| Formula | Case | Method | Remark | Adsorption energy (negative if bound) [eV] |
|---|---|---|---|---|
| SiH3(NMe2) on the adsorbate-free Cu(100) surface | coverage 0.99 per nm², intact | rev-vdW-DF2 | the same calculation in r2SCAN+rVV10 missed its lab check | -1.01 |